With SCAN+rVV10, we obtain for the v_Se⁰ defect (next to 2 Al and 1 P) in Al1 P1 Se3 (space group No. 12) (30-atom cell) (remark: doubtful: the moment doesn't fit the electron count, so bands are partly filled on this k-mesh) a net spin moment of the cell of 1 μB and a largest spin moment on one atom of 0.344 μB.

Calculations on the v_O⁰ defect in Br1 Cl2 O1 Ta1 (space group No. 12) (30-atom cell) with vdW-DF2 (remark: doubtful: the moment doesn't fit the electron count, so bands are partly filled on this k-mesh) yield a net spin moment of the cell of 1.306 μB and a largest spin moment on one atom of 0.359 μB.

Calculations on the v_H⁰ defect (site 3 of 3) in B1 H3 Na1 (space group No. 2) (60-atom cell) with r2SCAN yield a net spin moment of the cell of 1 μB and a largest spin moment on one atom of 0.115 μB.

With PBEsol, we obtain for the Mg_W defect in tungsten trioxide (space group No. 113) (1 in 8) (remark: doubtful: the cell isn't fully relaxed) a net spin moment of the cell of 2.01 μB and a largest spin moment on one atom of 1.030 μB.

Calculations on Pb substituting for Ga (site 2 of 4) in In2Ga4P5As (space group P3m1) (6.25% Pb) with EV93 (remark: doubtful: the moment doesn't fit the electron count, so bands are partly filled on this k-mesh) yield a net spin moment of the cell of 0.760 μB and a largest spin moment on one atom of 0.093 μB.

With PBEsol, we obtain for the v_I⁰ defect (site 1 of 2) in Bi1 I6 In2 Na1 (space group No. 146) (30-atom cell) a net spin moment of the cell of 1 μB and a largest spin moment on one atom of 0.424 μB.

Calculations on the Cd_Ga defect (site 2 of 3) in ordered In0.625Ga0.375Se0.875S0.125 (space group No. 1) (1 in 6) with LDA (remark: doubtful) yield a net spin moment of the cell of 0.000 μB and a largest spin moment on one atom of 0.000 μB.

With mTASK, we obtain for the Zn_Cu defect in Ag1 Cu1 F6 (space group No. 148) (1 in 4) a net spin moment of the cell of 1 μB and a largest spin moment on one atom of 0.995 μB.

Calculations on the Sb_Hg defect (site 2 of 2) in Br1 Cu1 Hg1 Se1 (space group No. 51) (1 in 8) with PBEsol (remark: doubtful) yield a net spin moment of the cell of 0.351 μB and a largest spin moment on one atom of 0.054 μB.

Calculations on a neutral Ga vacancy (site 2 of 2) in Zn3Ga2Ge3N8 (space group P-4) (32-atom cell) with TM (remark: doubtful: the moment doesn't fit the electron count, so bands are partly filled on this k-mesh) yield a net spin moment of the cell of 2.653 μB and a largest spin moment on one atom of 0.359 μB.

With HISS, we obtain for the Fe_Ru defect in Cu1 O4 Ru1 (space group No. 30) (1 in 4) (remark: doubtful: the cells may be in different spin or electronic states, so their differences needn't come from the stated change) a net spin moment of the cell of 2 μB.

Calculations on the As_i⁰ defect in As1 Cr1 Se1 (space group No. 29) (24-atom cell) with LDA+U (remark: doubtful: the moment doesn't fit the electron count, so bands are partly filled on this k-mesh) yield a net spin moment of the cell of 24.65 μB and a largest spin moment on one atom of 3.423 μB.

With WC, we obtain for Sn substituting for Sc (site 2 of 2) in cubic Sc2O3 (space group Ia-3) (1 in 16) a net spin moment of the cell of 1 μB and a largest spin moment on one atom of 0.311 μB.

Calculations on the Lu_Ca defect in calcium tungstate (space group No. 15) (1 in 4) with optB88-vdW yield a net spin moment of the cell of 1 μB.

With HSE06, we obtain for the Sb_Mo defect (site 1 of 2) in ordered MoVS1.5Te2.5 (space group No. 156) (1 in 6) (remark: doubtful: the cells may be in different spin or electronic states, so their differences needn't come from the stated change) a net spin moment of the cell of 6.422 μB.

With LDA, we obtain for a neutral Se-on-Cr antisite (site 1 of 3) in TlCr5Se8 (space group C2/m) (28-atom cell) a net spin moment of the cell of 28 μB and a largest spin moment on one atom of 3.380 μB.